{"formula": "single interstitial Ge atom in a-InGaZnO4", "case": "charge state +4, EF at midgap, averaged over the lowest-energy site of each cell", "xc": "r²SCAN", "remark": "not checked against measurements; a learned potential made the glass", "heat of solution relative to bulk Ge [eV]": -3.68, "solution energy with a gas-phase Ge atom as reference [eV]": -7.56}
{"formula": "Mo", "sg": "Im-3m", "case": "Fe on Mo's site", "xc": "RPBE on r2SCAN geometries", "remark": "not checked against measurements", "heat of solution of Fe from bulk iron [eV]": 0.56}
{"formula": "an extra Ru atom in amorphous SiO2 with one OH group to six Si", "case": "charge 0, mean over cells' lowest sites", "xc": "r²SCAN", "remark": "not checked against measurements; the glass is a bond-switching model", "heat of solution relative to bulk Ru [eV]": 4.12, "solution energy with a gas-phase Ru atom as reference [eV]": -2.15}
{"formula": "hydrogenated a-SiC containing 42 atom % H (Si40C44H60 supercell)", "case": "one N2 molecule, lowest-energy site in one cell, centered 2.08 Å from the nearest atom of the pristine glass, shortest contact N–H 2.01 Å", "xc": "r2SCAN+rVV10", "remark": "not checked against measurements; the glass is a bond-switching model", "E_sol (vs. free gas, < 0 if bound) [eV]": 0.31, "zero-point energy correction to the solution energy [eV]": 0.05}
{"formula": "tantalum carbide", "sg": "Fm-3m", "case": "Ag-on-C substitution, chemical-potential range limited by precipitation of the pure elements or by vacancies forming spontaneously, without other compounds as competing phases", "xc": "optB86b-vdW on r2SCAN geometries", "remark": "not checked against measurements", "heat of solution of bulk silver at the Ta-rich limit [eV]": 5.20, "heat of solution of bulk silver at the C-rich limit [eV]": 5.80}
{"formula": "amorphous organosilicate dielectric (SiCOH) averaging 0.33 methyl groups per silicon atom (simulated as Si30C10O55H30)", "case": "one N2 molecule, lowest-energy site in one cell, centered 3.24 Å from the nearest atom of the pristine glass, shortest contact N–H 2.99 Å", "xc": "rev-vdW-DF2 on r2SCAN+rVV10 geometries", "remark": "not checked against measurements; the glass is a bond-switching model", "E_sol (vs. free gas, < 0 if bound) [eV]": -0.29}
{"formula": "single interstitial Mo atom in a-HfSiO4", "case": "charge state +3, EF at midgap, averaged over the lowest-energy site of each cell", "xc": "r²SCAN", "remark": "not checked against measurements; a learned potential made the glass", "heat of solution relative to bulk Mo [eV]": 2.08, "solution energy with a gas-phase Mo atom as reference [eV]": -3.54}
{"formula": "a-C:H with a hydrogen content of 36 at.% (simulation cell C96H54)", "case": "one CH4 molecule, min.-energy site, 1 cell, d(center–nearest atom) = 2.32 Å in pristine glass, min. contact d(H···H) = 1.84 Å", "xc": "r2SCAN+rVV10", "remark": "not checked against measurements; the glass is a bond-switching model", "E_sol (vs. free gas, < 0 if bound) [eV]": 0.37, "zero-point energy correction to the solution energy [eV]": 0.12}
{"formula": "ZrN", "sg": "Fm-3m", "case": "Mn on N's site, rich limits set by the pure elements or spontaneous vacancies, ignoring other compounds", "xc": "r²SCAN", "remark": "not checked against measurements", "heat of solution of bulk manganese at the Zr-rich limit [eV]": 4.13, "heat of solution of bulk manganese at the N-rich limit [eV]": 6.35}
{"formula": "Pd2Si", "sg": "P-62m", "case": "F trapped at a vacancy of Si, the lowest of the inequivalent Si sites, F next to 1 Si, host Si displaced off the lattice sites, including the vacancy's formation, F taken from HF with release of H2, removed Si referred to the pure element", "xc": "r²SCAN", "remark": "not checked against measurements", "energy of solution ΔE_sol (ZPE not included) [eV]": 3.13, "heat of solution with zero-point correction [eV]": 3.07}
{"formula": "interstitial Li atom in organosilicate glass (SiCOH) with a single methyl group per Si", "case": "charge state +1, EF at midgap, averaged over the lowest-energy site of each cell", "xc": "HSE06 on r2SCAN geometries", "remark": "not checked against measurements; the glass is a bond-switching model", "solution energy with a gas-phase Li atom as reference [eV]": -2.98}
{"formula": "nickel monosilicide", "sg": "Pnma", "case": "Mn-on-Ni substitution", "xc": "r²SCAN", "remark": "not checked against measurements", "solution energy of Mn relative to bulk Mn and bulk Ni [eV]": 0.66}